Calculated properties

| formula | space group | case | theory | remark | result |
|---|---|---|---|---|---|
| InGaZnO4 (amorphous, surface OH: 6.9 nm⁻²) | - | band of the N-H stretch of hydrogen-bonded NH bonded to C and Si (one mode per cell) at the reacting site before the step O-SiH2(NHtBu)* + H2O → O-SiH2(OH)* + tBuNH2 (earlier: SiH2(NHtBu)2 binds at O-H and loses NHtBu as tBuNH2), cell area 1.2 nm² | r2SCAN+rVV10 | not checked against measurements; one small patch, and a learned potential made the glass | infrared intensity (per cell, field normal to the surface) 82 km/mol |
| unsupported (101) slab of rutile GeO2 (space group P42/mnm) containing 6 cation layers | - | 2×1 supercell, 2 HF adsorbed on each surface per 46 Å² cell | one-shot HSE06 on r2SCAN+rVV10 orbitals and geometries | not checked against measurements; sensitive to the arrangement of H; the k-mesh can miss a band edge | ionisation energy (mean of both faces) 9.06 eV; electron affinity (mean of both faces) 5.44 eV; computed band gap (counting any surface states) 3.62 eV |
| amorphous In-Ga-Zn-O (In:Ga:Zn = 1:3:6) | - | Zn atom (bonded to 5 O; 2.37 Å from the defect) at an O vacancy (charge +2; the missing O was bonded to 3 In and 1 Zn; nearest metals Zn at 2.4 Å, In at 2.4 Å, In at 2.5 Å, In at 2.7 Å and In at 2.9 Å) | r2SCAN | not checked against measurements; a learned potential made the glass; includes a lasting rearrangement of the glass; without the cell's charged background, about 0.2 eV higher per unit of positive charge; with the core hole its sign may differ | initial-state Zn 1s binding-energy shift (relative to its element's mean in the defect-free film) 0.22 eV; initial-state Zn 1s binding-energy shift (relative to the same atom without the defect) 0.01 eV |
| the reaction CH3O* → CH3* + O* on Al/Cu-terminated θ-CuAl2(101) | - | - | r2SCAN+rVV10//rev-vdW-DF2 | not checked against measurements | reaction energy (each species adsorbed separately) -1.45 eV |
| Al(CH3)2Cl* → Al(CH3)Cl* + CH3* on Al/Ir-terminated IrAl(110) with 15.6 Ir/nm² preadsorbed | - | surface cell area 1.02 nm² | harmonic transition-state theory on r2SCAN+rVV10//rev-vdW-DF2 | the same calculation in rev-vdW-DF2 missed its lab check on clean surfaces' barriers; a bond is so stretched that an adsorbate may be little more than its pieces; an adsorbed state may be short-lived; it may split as it lands; may be too fast, as any rise to the separated fragments isn't counted; further bonds break past the saddle | log10 of the forward rate constant in s⁻¹ (200 °C) 8.8; log10 of the forward rate constant in s⁻¹ (300 °C) 9.6; log10 of the forward rate constant in s⁻¹ (400 °C) 10.2 |
| Rh (rhodium) | Fm-3m, no. 225 | (210) facet, non-reconstructed, misoriented from the (110) plane | r2SCAN+rVV10 on rescaled PBEsol geometries | not checked against measurements; run without spin, though a magnetic state lies lower | surface energy 3.17 J/m2 |
| amorphous In-Ga-Zn-O (In:Ga:Zn = 5:1:3) | - | In atom (bonded to 6 O; 3.81 Å from the defect) at an O vacancy holding one H (charge -1; as H on metal; the missing O was bonded to 2 In, 1 Ga and 1 Zn; nearest metals Ga at 1.8 Å, In at 2.1 Å, In at 2.2 Å, Zn at 2.2 Å and In at 3.5 Å) | LAK on r2SCAN geometries | such values missed their lab check, which had only other elements; a learned potential made the glass; it may ionize in a larger cell; metals trap two of the electrons, and in HSE06 such forms are almost never as stable as charge +1 | quadrupole coupling C_Q of ¹¹⁵In -169 MHz |
| Cr3Si (trichromium silicide) | Pm-3n, no. 223 | Si randomly substituted for Cr, defect site fraction 6.2/100 overall, 8% on Cr sites, FM initial guess, static ions, mean over x, y and z, σ = σ_↑ + σ_↓ | LDA + Kubo-Greenwood on PBEsol geometries | spin mixing could raise it | residual resistivity 74.6 μΩ cm; residual resistivity per defect concentration 12 μΩ cm per % of sites |